α-cristobalite SiO2(101) with 4.9 single silanols per nm², gain peak (mostly the O-H stretch of hydrogen-bonded OH bonded to Si; the lower in wavenumber of 2 such) in the infrared difference spectrum (after less before, reacting groups only, field normal to the surface, 20 cm-1 line width) of the step Sn-O-H* + HfCl4 → Sn-O-HfCl3* + HCl (earlier: SnCl4 binds at O-H and loses Cl as HCl, then H2O replaces the grafted group's Cl with OH, releasing HCl (three times)), 1.6 nm² cell | r2SCAN+rVV10 (remark: such values missed their lab check in r2SCAN+rVV10; the product may have lower forms) | ω_harm 3586 1/cm
otherwise H-passivated (110) surface of Si, band of the bend of SiH bonded to three Si (the higher in wavenumber of 2 such; one mode per cell) at the reacting site after the step Si2H6(g) → SiH3* + SiH3* (at two bonded surface atoms (bare Si and bare Ge)), A_cell = 1.3 nm² | rev-vdW-DF2 (remark: the product may have lower forms) | ω_harm 635 1/cm
bare (110)-oriented Mo, band of the C-H stretch of CH3 bonded to C (the higher in wavenumber of 2 such; one mode per cell) at the reacting site before the step Et* + H* → C2H6 (earlier: C2H6 dissociates at a bond to H), A_cell = 1.1 nm² | rev-vdW-DF2 (remark: such values missed their lab check in r2SCAN+rVV10) | ω_harm 2959 1/cm
bare (111)-oriented Ir, band of the skeletal bend at N bonded to two C and two Ir (mixed with the rock of CH3 bonded to N; the higher in wavenumber of 2 such; one mode per cell) at the reacting site after the step SiMe3* → SiMe2* + Me* (earlier: SiMe3(NMe2) dissociates at its bond to NMe2), A_cell = 1.0 nm² | r2SCAN+rVV10 (remark: such values missed their lab check in r2SCAN+rVV10; the product may have lower forms) | ω_harm 534 1/cm | vibrational wavenumber in the harmonic approximation with hydrogen exchanged for deuterium 452 1/cm
a-InGaZnO4 terminated by OH at an areal density of 6.9 nm⁻², band of the rock of CH3 bonded to Al (the lower in wavenumber of 2 such; 2 modes per cell) at the reacting site before the step O-H* + O-AlMe2* → (O)2AlMe* + CH4 (earlier: AlMe3 monomer binds at O-H and loses Me as CH4), A_cell = 1.2 nm² | r2SCAN+rVV10 (remark: such values missed their lab check in r2SCAN+rVV10; one small patch, and a learned potential made the glass; noisy force constants) | intensity-weighted mean harmonic frequency 600 1/cm
hydroxyl-terminated monoclinic HfO2(-111) with 2.3 terminal and 2.3 bridged OH per nm², band of the bend of OH bonded to two Hf (the higher in wavenumber of 2 such; 2 modes per cell) at the reacting site before the step O-H* + Si2Cl6 → O-Si(SiCl3)Cl2* + HCl (SiCl3 = trichlorosilyl), A_cell = 1.3 nm² | rev-vdW-DF2 (remark: such values missed their lab check in r2SCAN+rVV10) | intensity-weighted mean harmonic frequency 1075 1/cm
molybdenite (MoS2) (P63/mmc), Ti–H complex (Ti(Mo)–H(i)), 2H polytype, at the measured lattice, charge -1, Cs symmetry, local vibrational mode: the 2nd highest of 3, a bend or wag of H across its bond to S | DFT (PBEsol) (remark: the structure may be metastable in r2SCAN) | harmonic vibrational wavenumber 558 1/cm
ZB GaAs, Mg–H complex (Mg(Ga)–H(i)), charge 0, Cs symmetry, local vibrational mode: the 5th highest of 5, shared by the defect's Mg and H | r2SCAN meta-GGA (remark: the cell may be too small) | harmonic vibrational wavenumber 348 1/cm | harmonic vibrational wavenumber after ²⁴Mg → ²⁶Mg substitution of the defect Mg atom 344 1/cm
bare Rh(111), band of the antisymmetric Ru-C stretch of CH bonded to two C and Ru (mixed with the skeletal bend at CH bonded to two C and Ru; 2 modes per cell) at the reacting site after the step RuCp2 → Ru(C5H5)* + C5H5*, 1.0 nm² cell | DFT (PBEsol) (remark: such values missed their lab check in r2SCAN+rVV10; the product may have lower forms) | intensity-weighted mean harmonic frequency 333 1/cm
wurtzite GaN (P63mc), Fe on Ga's site next to interstitial Be, charge +1, Cs symmetry, local vibrational mode: the 3rd highest of 7, in a phonon gap | RPBE at r2SCAN's lattice (remark: its lab check passed, but had no case like this) | harmonic vibrational wavenumber 485 1/cm
β-Si3N4(0001) with NH2 and NH coverages of 6.0 and 6.0 nm⁻², band of the symmetric Si-O stretch of O bonded to C and Si (mixed with the motion of the slab's own bonds; the lower in wavenumber of 2 such; one mode per cell) at the reacting site after the step N-H* + Si(nPr)(OMe)3 → N-Si(nPr)(OMe)2* + MeOH, A_cell = 1.5 nm² | r2SCAN+rVV10 (remark: such values missed their lab check in r2SCAN+rVV10; the product may have lower forms; less sure, as it couples to atoms that were held) | ω_harm 657 1/cm | vibrational wavenumber in the harmonic approximation with hydrogen exchanged for deuterium 613 1/cm
4H-SiC (P63mc), Be–F complex (Be(Si)–F(i)), 4H polytype, charge 0, Cs symmetry, local vibrational mode: the only one | r2SCAN meta-GGA (remark: may lie within the host's longitudinal optical band) | harmonic vibrational wavenumber 1006 1/cm
bare (0001)-oriented Ru, band of the C-H stretch of CH3 bonded to N (the lower in wavenumber of 2 such; 2 modes per cell) at the reacting site before the step NMe2* → NMe* + CH3* (earlier: NMe2 is adsorbed alone), A_cell = 1.0 nm² | rev-vdW-DF2 (remark: such values missed their lab check in r2SCAN+rVV10) | intensity-weighted mean harmonic frequency 2708 1/cm
C (Fd-3m), As on C's site next to interstitial C, charge -1, Cs symmetry, local vibrational mode: the 2nd highest of 5 found about its light atoms | r2SCAN meta-GGA (remark: the defect has a further local mode, which wasn't calculated) | harmonic vibrational wavenumber 1663 1/cm | harmonic LVM frequency (defect carbon as ¹³C instead of ¹²C) 1624 1/cm
otherwise H-covered Ge(001)-2×1, band of the twist of BH2 bonded to two Ge (mixed with the wag of H bonded to B and Ge; one mode per cell) at the reacting site after the step B2H6(g) → BH3* + BH3(g) (at the two atoms of one dimer (bare Ge and bare Ge)), 2.6 nm² cell | DFT (PBEsol) (remark: the product may have lower forms) | ω_harm 893 1/cm
zinc-blende SiGe (F-43m), P on Si's site next to interstitial F, an ordered alloy, charge 0, Cs symmetry, local vibrational mode: the highest of 7, mostly of atoms other than the defect's F and P | r2SCAN meta-GGA | harmonic vibrational wavenumber 427 1/cm | harmonic frequency calculated in the 64-atom host supercell with one k-point 430 1/cm | harmonic frequency with one ²⁸Si atom 1.83 Å from the defect's F replaced by ³⁰Si 420 1/cm
A-type La2O3, N–vacancy complex (N(O)–V(La)), charge +2, at a 4-fold site of O, C1 symmetry, local vibrational mode: the 3rd highest of 3 | PBEsol at r2SCAN's lattice (remark: its lab check passed, but had no case like this) | harmonic vibrational wavenumber 804 1/cm